{"formula": "Mo(CO)(NO)* → Mo(NO)* + CO* on Mo(110)", "xc": "harmonic transition-state theory on r2SCAN+rVV10//rev-vdW-DF2", "remark": "the same calculation in rev-vdW-DF2 missed its lab check on barriers", "decadic logarithm of the forward rate coefficient in s⁻¹ at 200 °C": -1.5, "decadic logarithm of the forward rate coefficient in s⁻¹ at 300 °C": 1.0, "decadic logarithm of the forward rate coefficient in s⁻¹ at 400 °C": 2.7}
{"formula": "dissociation of adsorbed O2 into 2 O adatoms on the Al-terminated RuAl(100) surface", "xc": "harmonic transition-state theory on optB88-vdW//rev-vdW-DF2", "remark": "the same calculation in rev-vdW-DF2 missed its lab check on barriers; it probably has a faster way to split; the saddle is mainly another motion than the bond's breaking", "decadic logarithm of the forward rate coefficient in s⁻¹ at 200 °C": 11.8, "decadic logarithm of the forward rate coefficient in s⁻¹ at 300 °C": 11.9, "decadic logarithm of the forward rate coefficient in s⁻¹ at 400 °C": 12.0, "log10 kb (s⁻¹ per site, unit coverages) at 300 °C": -21.0, "log10 of the reactive uptake coefficient per gas-surface collision at T = 300 °C": 0.0}